GGA-PBEsol predicts that Se substituting for Br (site 2 of 2) in Cs5HBr4 (Fmmm) (1 in 12) (remark: doubtful) has a total magnetization of the cell of 1 μ_B.
r2SCAN+D3(BJ) predicts that a neutral $\mathrm{Va_{O}}$ center (site 5 of 8) in Ti$_2$SrO$_5$ (C2) (48-atom supercell) has a total magnetization of the cell of 2 μ_B and a highest spin moment of any atom of 0.653 μ_B.